crystal, space group, method, remark, net moment [μB per atom]
orthorhombic Ni₆CoO₈ (nickel cobalt oxide), "Immm, No. 71", r2SCAN meta-GGA, -, 0.07
chalcopyrite MgSiP₂, -, DFT (PBE), -, 0.00
monoclinic KSnS₂ (potassium tin sulfide), "C2/m, No. 12", r2SCAN meta-GGA, the magnetic order is undecided, 0.07
Na2YAuO3, P4/mmm, r2SCAN+rVV10, -, 0.00
rhombohedral NiHf(BO₃)₂, "R3̄, No. 148", DFT (PBE), -, 0.00
monoclinic CsAs₂F₇, "P2/c, No. 13", r2SCAN meta-GGA, -, 0.00
rhombohedral TlCrO₂ (thallium chromium oxide), "R3̄m, No. 166", DFT (PBEsol), -, 0.65
tetragonal LaMnNiSi₂ (lanthanum manganese nickel silicide), "I4̄m2, No. 119", r2SCAN meta-GGA, -, 0.80
monoclinic LiMoP₂O₇, "C2, No. 5", r2SCAN+U, -, 0.00
Li2CaGe, Pmmn, r2SCAN meta-GGA, -, 0.00
orthorhombic Ca₃LuSi₆ (calcium lutetium silicide), "Amm2, No. 38", r2SCAN meta-GGA, -, 0.00
orthorhombic TaV₄SnC₃ (tantalum vanadium tin carbide), "Pmn2₁, No. 31", DFT (PBE), -, 0.00
hexagonal Hf₃NiIr₂Al₃ intermetallic, "P6̄2m, No. 189", r2SCAN meta-GGA, -, 0.00
ThCo2Sn2, P4/nmm, r2SCAN meta-GGA, -, 0.00
orthorhombic MnRu₂S₆ (manganese ruthenium sulfide), "Pnnm, No. 58", r2SCAN meta-GGA, -, 0.00
tetragonal HgCdSe₂ (mercury cadmium selenide), "P4̄m2, No. 115", HSE06+D3, -, 0.00
tetragonal Cs₃I₂Cl₃, "P4/mmm, No. 123", r2SCAN+rVV10, -, 0.00
tetragonal InTe, -, r2SCAN+rVV10, -, 0.00
NaLi4F5, R-3m, HSE06 hybrid DFT, -, 0.00
rhombohedral ZrAl intermetallic, "R3̄m, No. 166", DFT (PBEsol), -, 0.00
trigonal AgMnTiBr₆ (silver manganese titanium bromide), "P312, No. 149", r2SCAN+U+rVV10, the magnetic order is undecided, 0.00
orthorhombic Li₂CrN₂ (lithium chromium nitride), "Pna2₁, No. 33", r2SCAN meta-GGA, -, 0.40
FeIn2F4, I4/mmm, r2SCAN+U, -, 0.00
monoclinic NaMnF₄ (sodium manganese fluoride), "P2₁/c, No. 14", HSE06 hybrid DFT, -, 0.67
tetragonal W₃Al intermetallic, "P4/mmm, No. 123", DFT (PBE), -, 0.00
B2 LaTl, -, r2SCAN meta-GGA, -, 0.00
KTlCr2Se4, P2/m, r2SCAN meta-GGA, -, 0.75
tetragonal LiMn₄P₃ (lithium manganese phosphide), "I4̄m2, No. 119", r2SCAN+rVV10, -, 0.00
KNbO3, Ima2, r2SCAN meta-GGA, -, 0.00
hexagonal NaLi₂YSb₂ (sodium lithium yttrium antimonide), "P6₃/mmc, No. 194", HSE06 hybrid DFT, -, 0.00
tetragonal RuRhZnSb (ruthenium rhodium zinc antimonide), "P4/nmm, No. 129", r2SCAN meta-GGA, -, 0.00
NiCrVO5, C2/c, r2SCAN+rVV10, the magnetic order is undecided, 0.00